[ωB97M-V//ωB97X-D3(BJ)] gas-phase dissociative electron attachment e⁻ + Fe(CO)4(NMe3) → Fe(CO)4⁻ + NMe3 (remark: not checked against measurements; the double hybrid and the other functionals disagree): 0 K thermochemical threshold energy = -0.90 eV
[PBE0-D3(BJ)//ωB97X-D3(BJ)] the product complex of the gas-phase abstraction Rh(EtCp)(CO)2 + O → Rh(cyclo[C(CHCH3)CHCHCHCH])(CO)2 + OH, triplet (remark: not checked against measurements): enthalpy at 298 K with respect to the infinitely separated reactants = -134.5 kJ mol⁻¹